Compound & Symmetry & System & Theory & Remark & Result \\
\hline
Hf2TiN3 & I4/mmm & interstitial As & DFT-r2SCAN & - & binding energy E$_b$ of one inserted As atom -7.08 eV; ΔV on adding one As atom 23.3 Å^3; change in total magnetization of the cell upon insertion of one As atom 0.00 μ_B \\
BiLuO$_2$ & R$\bar{3}$m & As interstitial & DFT-r2SCAN & - & binding energy E$_b$ of one inserted As atom -2.98 eV; ΔV on adding one As atom 20.8 Å^3; change in total magnetization of the cell upon insertion of one As atom 0.00 μ_B \\
ordered Mg$_{0.5}$Cd$_{0.5}$O & R$\bar{3}$m & As interstitial & DFT-r2SCAN & - & binding energy E$_b$ of one inserted As atom -6.70 eV; ΔV on adding one As atom 34.5 Å^3; change in total magnetization of the cell upon insertion of one As atom 1 μ_B \\
spinel Co$_3$S$_4$ & - & As interstitial & DFT-r2SCAN & with one Co atom pushed out of its site, may include the filling of a band, with the framework broken & binding energy E$_b$ of one inserted As atom -2.29 eV \\